DFT-r2SCAN run on CdHgZn2Te4 (Cm), (010) surface, 11.1 Å film finished: electron affinity χ = 3.78 eV
r²SCAN+D3(BJ)-ATM run on RbVN2 (Fd-3m), P replacing N (P_N), site fraction 1/16 (remark: doubtful: the cell's symmetry or starting geometry may have kept it from a lower structure) finished: substitution energy E_sub = 1.75 eV